Calculated properties

With HSE06 hybrid DFT, we obtain for Ti6In2O in P-3m1 (started as P-3m1) (remark: doubtful: it includes the strain energy of another functional's geometry) an E_f of -0.79 eV atom⁻¹.

With SCAN, we obtain for Hf₃NbO₈ in P4̄m2, #115 (remark: doubtful: it includes the strain energy of another functional's geometry) an E_f of -3.52 eV atom⁻¹.